Calculated properties

- Li5O4Tl [P2/m]: DFT-PBEsol Hill shear modulus 44.82 GPa, VRH Young's modulus 115.3 GPa, ν_VRH 0.287, isotropic aggregate V_P 5.374 km/s, polycrystalline shear wave velocity 2.939 km/s
- AsF4O4Sb3 [P1]: SevenNet-l3i5+D3(BJ) (machine-learned potential) (remark: doubtful: it relaxed to a cell whose proportions differ from the given one's by over 8%) Hill shear modulus 10.78 GPa, VRH Young's modulus 25.67 GPa, max. Γ phonon freq. (computed cell) 727.1 cm-1, E_mix (ref. AsOF and SbOF, both P21) 8.238 meV per atom, ν_VRH 0.190
- BiTe4Tl3 [I4/mmm]: PET-OMat-S (machine-learned potential) Hill shear modulus 10.39 GPa, VRH Young's modulus 27.83 GPa, elastic modulus C11 62.07 GPa, elastic modulus C12 27.29 GPa, elastic modulus C13 10.96 GPa, elastic modulus C33 45.42 GPa
- SrV2O6 (strontium metavanadate) [C2/m]: CHGNet 0.3.0 (machine-learned potential) Hill shear modulus 12.39 GPa, VRH Young's modulus 34.78 GPa, ν_VRH 0.404, isotropic aggregate V_P 5.047 km/s, polycrystalline shear wave velocity 2.024 km/s, Θ_D (elastic) 263.3 K
- O6Sr3V2 [I4/mmm]: PET-OMat-S (machine-learned potential) Hill shear modulus 34.08 GPa, VRH Young's modulus 92.28 GPa, elastic modulus C11 143.3 GPa, elastic modulus C12 130.9 GPa, elastic modulus C13 55.43 GPa, elastic modulus C33 181.0 GPa
- CdTl4Sb4S [R3m]: DFT-PBEsol Hill shear modulus 14.17 GPa, VRH Young's modulus 37.81 GPa, elastic modulus C11 60.07 GPa, elastic modulus C12 29.72 GPa, elastic modulus C13 24.84 GPa, elastic modulus C33 63.66 GPa
- CdHgMgTe3 [Imm2]: PET-MAD-S 1.6 (machine-learned potential) Hill shear modulus 10.31 GPa, VRH Young's modulus 28.34 GPa, ν_VRH 0.374, isotropic aggregate V_P 2.987 km/s, polycrystalline shear wave velocity 1.342 km/s, Θ_D (elastic) 138.0 K
- Ca2PSbSn2 [P4mm]: PET-MAD-S 1.6 (machine-learned potential) Hill shear modulus 22.93 GPa, VRH Young's modulus 58.08 GPa, elastic modulus C11 72.97 GPa, elastic modulus C12 47.10 GPa, elastic modulus C13 14.02 GPa, elastic modulus C33 80.11 GPa
- Ag2I6Te [P-31m]: MACE-MPA-0+D3(BJ) (machine-learned potential) Hill shear modulus 6.10 GPa, VRH Young's modulus 15.93 GPa, elastic modulus C11 29.35 GPa, elastic modulus C12 12.52 GPa, elastic modulus C13 6.57 GPa, elastic modulus C33 18.70 GPa
- MgPdPt4Sb [P4/mmm]: PET-OMat-S (machine-learned potential) Hill shear modulus 61.95 GPa, VRH Young's modulus 164.4 GPa, elastic modulus C11 217.9 GPa, elastic modulus C12 132.5 GPa, elastic modulus C13 124.7 GPa, elastic modulus C33 227.3 GPa
- Ag2Cd2Cl3I3 [Cm]: DFT-r2SCAN Hill shear modulus 4.79 GPa, VRH Young's modulus 13.38 GPa, max. Γ phonon freq. (computed cell) 192.9 cm-1, E_mix (ref. AgCdCl3 and AgCdI3, both C2/m) 33.26 meV per atom, ν_VRH 0.398, isotropic aggregate V_P 2.361 km/s
- AgTlSe2 [R-3m]: MACE-MPA-0 (machine-learned potential) Hill shear modulus 19.54 GPa, VRH Young's modulus 52.41 GPa, elastic modulus C11 78.68 GPa, elastic modulus C12 40.05 GPa, elastic modulus C13 45.03 GPa, elastic modulus C33 78.10 GPa
- CN5Ta6 [R32]: PET-OMat-S (machine-learned potential) Hill shear modulus 214.9 GPa, VRH Young's modulus 530.9 GPa, elastic modulus C11 618.4 GPa, elastic modulus C12 182.5 GPa, elastic modulus C13 158.5 GPa, elastic modulus C33 783.2 GPa
- BaIKO6Sr [R3]: DFT-r2SCAN Hill shear modulus 23.21 GPa, VRH Young's modulus 59.78 GPa, elastic modulus C11 76.27 GPa, elastic modulus C12 18.44 GPa, elastic modulus C13 35.87 GPa
- CrMoV2 [F-43m]: PET-OMat-S (machine-learned potential) Hill shear modulus 48.52 GPa, VRH Young's modulus 135.3 GPa, elastic modulus C11 331.5 GPa, elastic modulus C12 154.2 GPa, elastic modulus C44 31.64 GPa, ν_VRH 0.394
- GeSi6Sn3 [R3m]: PET-MAD-S 1.6+D3(BJ) (machine-learned potential) Hill shear modulus 36.47 GPa, VRH Young's modulus 92.05 GPa, elastic modulus C11 115.3 GPa, elastic modulus C12 39.47 GPa, elastic modulus C13 34.19 GPa, elastic modulus C33 134.5 GPa
- CdSeSnTe [R-3m]: PET-OMat-S (machine-learned potential) Hill shear modulus 18.83 GPa, VRH Young's modulus 49.75 GPa, elastic modulus C11 70.21 GPa, elastic modulus C12 33.86 GPa, elastic modulus C13 35.57 GPa, elastic modulus C33 66.06 GPa
- Co2Pt2Al [C2/m]: MACE-MPA-0 (machine-learned potential) Hill shear modulus 67.40 GPa, VRH Young's modulus 182.3 GPa, ν_VRH 0.352, isotropic aggregate V_P 4.746 km/s, polycrystalline shear wave velocity 2.266 km/s, Θ_D (elastic) 318.4 K
- PbSi5 [Imm2]: PET-OMAD-S (machine-learned potential) Hill shear modulus 35.83 GPa, VRH Young's modulus 92.23 GPa, ν_VRH 0.287, isotropic aggregate V_P 5.308 km/s, polycrystalline shear wave velocity 2.901 km/s, Θ_D (elastic) 340.7 K
- BrKO6Pd [P312]: DFT-PBEsol Hill shear modulus 29.10 GPa, VRH Young's modulus 75.09 GPa, elastic modulus C11 176.1 GPa, elastic modulus C12 79.56 GPa, elastic modulus C13 21.09 GPa
- SrZn2O3 [Immm]: rigid-ion Morse (force field) Hill shear modulus 59.78 GPa, VRH Young's modulus 154.6 GPa, ν_VRH 0.293, isotropic aggregate V_P 5.785 km/s, polycrystalline shear wave velocity 3.129 km/s, Θ_D (elastic) 453.2 K
- AlGaO3SZn [P1]: SevenNet-0 (machine-learned potential) Hill shear modulus 33.36 GPa, VRH Young's modulus 87.53 GPa, max. Γ phonon freq. (computed cell) 698.7 cm-1, E_mix (ref. ZnGaAlS4 and ZnGaAlO4, both I-4) 51.56 meV per atom, ν_VRH 0.312, isotropic aggregate V_P 5.609 km/s
- AgBa2O4Sc [P4/mmm]: MACE-MPA-0+D3(BJ) (machine-learned potential) Hill shear modulus 29.46 GPa, VRH Young's modulus 79.31 GPa, elastic modulus C11 165.1 GPa, elastic modulus C12 48.97 GPa, elastic modulus C13 40.81 GPa, elastic modulus C33 181.8 GPa
- AlGa2In2P5 [R3m]: PET-OMAD-S (machine-learned potential) Hill shear modulus 35.66 GPa, VRH Young's modulus 91.93 GPa, elastic modulus C11 125.9 GPa, elastic modulus C12 48.59 GPa, elastic modulus C13 40.72 GPa, elastic modulus C33 141.6 GPa
- Se3TeZn4 [Cm]: MACE-MPA-0 (machine-learned potential) Hill shear modulus 22.57 GPa, VRH Young's modulus 59.13 GPa, ν_VRH 0.310, isotropic aggregate V_P 3.989 km/s, polycrystalline shear wave velocity 2.093 km/s, Θ_D (elastic) 237.6 K
- Ag4K3RbSe4 [I4mm]: PET-MAD-S 1.6 (machine-learned potential) Hill shear modulus 13.99 GPa, VRH Young's modulus 36.10 GPa, max. Γ phonon freq. (computed cell) 142.8 cm-1, E_mix (ref. KAgSe and RbAgSe, both P4/nmm) 2.590 meV per atom, ν_VRH 0.290, isotropic aggregate V_P 3.105 km/s
- Br6Cs2LiRh [P-3m1]: PET-OMAD-S (machine-learned potential) Hill shear modulus 5.38 GPa, VRH Young's modulus 13.92 GPa, elastic modulus C11 26.48 GPa, elastic modulus C12 8.04 GPa, elastic modulus C13 2.23 GPa, elastic modulus C33 24.52 GPa
- Ag7Cu [Fm-3m]: MACE-MPA-0 (machine-learned potential) Hill shear modulus 27.86 GPa, VRH Young's modulus 75.49 GPa, elastic modulus C11 105.8 GPa, elastic modulus C12 76.93 GPa, elastic modulus C44 43.22 GPa, ν_VRH 0.355
- S3Sc5Se3Y [Cm]: PET-OMat-S (machine-learned potential) Hill shear modulus 51.73 GPa, VRH Young's modulus 129.5 GPa, max. Γ phonon freq. (computed cell) 342.6 cm-1, E_mix (ref. Sc2SeS and Y2SeS, both R3m) 16.97 meV per atom, ν_VRH 0.252, isotropic aggregate V_P 5.880 km/s
- In3PSe4Zn [P1]: PET-MAD-S 1.6 (machine-learned potential) Hill shear modulus 21.35 GPa, VRH Young's modulus 53.22 GPa, max. Γ phonon freq. (computed cell) 327.5 cm-1, ν_VRH 0.246, isotropic aggregate V_P 3.512 km/s, polycrystalline shear wave velocity 2.038 km/s
- BiP4S4Sb3 [P1]: PET-MAD-S 1.6+D3(BJ) (machine-learned potential) Hill shear modulus 11.74 GPa, VRH Young's modulus 29.17 GPa, max. Γ phonon freq. (computed cell) 462.0 cm-1, E_mix (ref. SbPS and BiPS, both P1) -0.992 meV per atom, ν_VRH 0.242
- WPt3Zn2 [P4/mmm]: PET-OMat-S (machine-learned potential) Hill shear modulus 75.00 GPa, VRH Young's modulus 199.1 GPa, elastic modulus C11 338.1 GPa, elastic modulus C12 95.17 GPa, elastic modulus C13 156.4 GPa, elastic modulus C33 244.2 GPa